Calculated properties

HSE06 + SOC run on As2Te5 (C2/m) finished: 300 K conductivity-to-relaxation-time ratio (undoped) = 5.0 ×10¹⁸ per Ω m s, 600 K conductivity-to-relaxation-time ratio (undoped) = 7.3 ×10¹⁸ per Ω m s, 900 K conductivity-to-relaxation-time ratio (undoped) = 11 ×10¹⁸ per Ω m s